{"formula": "hafnium nitride", "sg": "Fm-3m", "case": "randomly distributed substitutional C on N sites, concentration 6% on the nitrogen sublattice, 2.9 per 100 sites overall", "xc": "DFT-PBEsol", "smallest nearest-neighbour separation between carbon atoms [Å]": 3.19, "minimum interatomic distance r_min for C-N pairs [Å]": 3.17, "minimum interatomic distance r_min for C-Hf pairs [Å]": 2.23, "smallest nearest-neighbour separation between nitrogen atoms [Å]": 3.14, "minimum interatomic distance r_min for N-Hf pairs [Å]": 2.23, "smallest nearest-neighbour separation between hafnium atoms [Å]": 3.15}
{"formula": "nickel monoaluminide", "sg": "Pm-3m", "case": "random distribution of interstitial carbon, c = 6.1/100 per lattice site, initialized at the position found in a DFT site search", "xc": "DFT-PBEsol", "remark": "the interstitials may not be on their most stable site; many interstitials left their starting site; a cell changed shape, which a film might not allow; not fully relaxed", "smallest nearest-neighbour separation between carbon atoms [Å]": 2.76, "minimum interatomic distance r_min for C-Al pairs [Å]": 1.88, "minimum interatomic distance r_min for C-Ni pairs [Å]": 1.83, "smallest nearest-neighbour separation between aluminum atoms [Å]": 2.54, "minimum interatomic distance r_min for Al-Ni pairs [Å]": 2.30, "smallest nearest-neighbour separation between nickel atoms [Å]": 2.47}
{"formula": "dimolybdenum nitride", "sg": "I41/amd", "case": "randomly distributed substitutional C on N sites, concentration 9% on the nitrogen sublattice, 3.1 per 100 sites overall", "xc": "DFT-PBEsol", "remark": "the perfect host distorts too; even the perfect host changes shape in PBEsol, so it may not keep this structure", "smallest nearest-neighbour separation between carbon atoms [Å]": 2.86, "minimum interatomic distance r_min for C-N pairs [Å]": 2.81, "minimum interatomic distance r_min for C-Mo pairs [Å]": 2.09, "smallest nearest-neighbour separation between nitrogen atoms [Å]": 2.77, "minimum interatomic distance r_min for N-Mo pairs [Å]": 2.09, "smallest nearest-neighbour separation between molybdenum atoms [Å]": 2.69}
{"formula": "cobalt monosilicide", "sg": "P213", "case": "randomly distributed substitutional C on Si sites, concentration 12% on the silicon sublattice, 6.2 per 100 sites overall", "xc": "DFT-PBEsol", "smallest nearest-neighbour separation between carbon atoms [Å]": 2.71, "minimum interatomic distance r_min for C-Si pairs [Å]": 2.37, "minimum interatomic distance r_min for C-Co pairs [Å]": 1.88, "smallest nearest-neighbour separation between silicon atoms [Å]": 2.57, "minimum interatomic distance r_min for Si-Co pairs [Å]": 2.18, "smallest nearest-neighbour separation between cobalt atoms [Å]": 2.37}
{"formula": "tungsten", "sg": "Im-3m", "case": "random distribution of interstitial carbon, 3.0 defects per 100 lattice sites", "xc": "DFT-PBEsol", "smallest nearest-neighbour separation between carbon atoms [Å]": 3.68, "minimum interatomic distance r_min for C-W pairs [Å]": 1.94, "smallest nearest-neighbour separation between tungsten atoms [Å]": 2.53}
{"formula": "titanium carbide", "sg": "Fm-3m", "case": "random vacancies on the C sublattice, concentration 24% on the carbon sublattice, 12.0 per 100 sites overall", "xc": "DFT-PBEsol", "smallest nearest-neighbour separation between carbon atoms [Å]": 2.98, "minimum interatomic distance r_min for C-Ti pairs [Å]": 2.02, "smallest nearest-neighbour separation between titanium atoms [Å]": 2.86}
{"formula": "nickel disilicide", "sg": "Fm-3m", "case": "randomly distributed substitutional C on Si sites, concentration 4% on the silicon sublattice, 2.9 per 100 sites overall", "xc": "DFT-PBEsol", "smallest nearest-neighbour separation between carbon atoms [Å]": 2.82, "minimum interatomic distance r_min for C-Ni pairs [Å]": 2.16, "minimum interatomic distance r_min for C-Si pairs [Å]": 2.48, "smallest nearest-neighbour separation between nickel atoms [Å]": 3.29, "minimum interatomic distance r_min for Ni-Si pairs [Å]": 2.24, "smallest nearest-neighbour separation between silicon atoms [Å]": 2.59}
{"formula": "WSi2", "sg": "I4/mmm", "case": "randomly placed interstitial C atoms, 5.8 per 100 lattice sites", "xc": "DFT-PBEsol", "remark": "the interstitials may not be on their most stable site", "smallest nearest-neighbour separation between carbon atoms [Å]": 2.67, "minimum interatomic distance r_min for C-W pairs [Å]": 2.00, "minimum interatomic distance r_min for C-Si pairs [Å]": 1.82, "smallest nearest-neighbour separation between tungsten atoms [Å]": 2.98, "minimum interatomic distance r_min for W-Si pairs [Å]": 2.45, "smallest nearest-neighbour separation between silicon atoms [Å]": 2.44}